Formula; Symmetry; Theory; Remark; Mixing enthalpy with respect to P-31m ZrHf2Se6 and P-31m ZrHf2S6 [meV/atom]
ZrHf2Se3S3; Cm, No. 8; DFT-LDA; doubtful: it includes the strain energy of another functional's geometry; 2.118